Computed values

| formula | symmetry | system | functional | ΔH_sol(N on C site) [eV] | C-site substitutional solution enthalpy of N at solute saturation [eV] | ΔV per N-for-C substitution [Å^3] |
|---|---|---|---|---|---|---|
| Ti3MoC3 | Cmcm, No. 63 | isolated N solute atom | r2SCAN | -2.94 | 0.22 | -1.5 |
| HfNb5C6 | C2/m, No. 12 | isolated N solute atom | r2SCAN | -1.30 | 0.56 | -0.7 |
| V4GaC3 | P63/mmc, No. 194 | isolated N solute atom | r2SCAN | -1.36 | 0.19 | 0.0 |
| Zr5NbC5 | C2/m, No. 12 | isolated N solute atom | PBEsol | -3.20 | 0.24 | -1.7 |